Crystal; Symmetry; Theory; Computed band gap [eV]
SbP3; R3m; HSE06+D3(BJ); 0.00